Simulation summary

When 3R-MoSSe is calculated with PBE, the theoretical Eg (direct) is 1.666 eV.